Formula; Case; Method; Remark; Result
2-atom Sn cluster on clean W₂N(001) in the tetragonal β-Mo₂N structure type; most favorable adsorption geometry found, cluster unreacted with the surface; DFT-PBEsol; "the same calculation in r2SCAN+rVV10 missed its lab check; the surface is metastable, as it has a lower form"; "binding energy per atom against isolated adatoms (positive if bound) -0.51 eV; energy to detach one atom as an isolated adatom -1.03 eV"
In_4/MgO(100) (clean surface); most favorable adsorption geometry found, cluster unreacted with the surface; DFT-PBEsol; the same calculation in r2SCAN+rVV10 missed its lab check; "binding energy per atom against isolated adatoms (positive if bound) 1.20 eV; energy to detach one atom as an isolated adatom 2.24 eV; binding energy per atom against free atoms (positive if bound) 1.97 eV; energy to split into adsorbed clusters of 2 and 2 atoms 2.14 eV"